Simulation summary

With SevenNet-0 (machine-learned potential), we obtain for FePtCoNi (space group Pmmm) a formation energy per atom of -0.06 eV per atom.